First-principles data

mBJ run on Al4P2AsSb in I-4, Si_P center (site 1 of 2), substitution level 1/8 (remark: doubtful) finished: net spin moment of the cell = 0.333 μB, largest spin moment on one atom = 0.059 μB
PBEsol run on Zn2CaNa2O4 in C2/m, V_O× center (next to 1 Zn), relative to the pure elements, supercell of 27 atoms finished: formation energy = 4.27 eV
r2SCAN+rVV10 run on LuNi in Pnma, (010) surface, 4.0 Å film finished: work function = 3.46 eV
LDA run on AlPd2Zr3 in P4/mmm, Hf_Zr center (next to 4 Al, 4 Pd and 4 Zr), substitution level 1/12 finished: density of states within about 0.4 eV of the Fermi level = 0.902 states/eV per atom
TM run on InPdTi, slab model of the (10-10) surface, thickness of about 8 Å, with substitution of the outermost In by Ga finished: density of states within about 0.2 eV of the Fermi level = 0.925 states/eV per atom
r2SCAN run on AgIrZrSc in F-43m finished: volume = 18.4 Å³ per atom
PET-OMat-S (machine-learned potential) run on Ga6PAs5 in P31m, V_As× center (site 1 of 2), relative to the pure elements, supercell of 36 atoms finished: formation energy = 2.90 eV
PBEsol+DMFT run on RuSrSi3 in I4mm, V_Ru× center, 25-site supercell finished: largest lasting moment of a d shell in the paramagnet = 0.065 μB, largest instantaneous moment of a d shell = 1.367 μB
optPBE-vdW run on ZrTa2WC4 in I-4m2 finished: density of states within about 0.4 eV of the Fermi level = 0.378 states/eV per atom
r2SCAN run on BaMgAu2Zn in C2 finished: formation energy = -0.60 eV per atom
HSE06 run on RuCs2Cl6 in Fm-3m finished: largest spin moment on one atom = 1.618 μB
PBEsol+DMFT run on Ni2Fe7, slab model of the (0001) surface, slab thickness ca. 7 Å, Miller indices {111} in the underlying cubic lattice, Ru substitution at the outermost Fe positions finished: largest lasting moment of a d shell in the paramagnet = 1.934 μB, largest instantaneous moment of a d shell = 2.440 μB